According to r²SCAN+rVV10, rs-ZnO doped with 4.17 cat.% Na and compensated by V_O on 2.08% of the O sites (stress-free, one quasi-random Zn46Na2O47 cell) (remark: this method missed its lab check) has a total energy difference with respect to the wurtzite phase of 107.3 meV per formula unit. At the DFT (r2SCAN) level, ZnO:Na,Al (4.17 and 4.17 cat%, respectively), layered hexagonal structure with the layers fixed flat (stress-free, one quasi-random Zn44Na2Al2O48 cell) (remark: not checked against measurements) shows a total energy difference with respect to the wurtzite phase of 107.3 meV per formula unit. At the DFT (r2SCAN) level, B1-phase ZnO with Li occupying 4.17% and B occupying 4.17% of cation sites (stress-free, one quasi-random Zn44Li2B2O48 cell) (remark: the same calculation in r2SCAN+rVV10 missed its lab check) shows a total energy difference with respect to the wurtzite phase of 203.8 meV per formula unit. At the r²SCAN+rVV10 level, Be/Ti co-doped zinc-blende GaN (8.33% Be and 8.33% Ti, as fractions of cation sites) (stress-free, one quasi-random Ga40Be4Ti4N48 cell) (remark: not checked against measurements) shows a total energy difference with respect to the wurtzite phase of 2.4 meV per formula unit.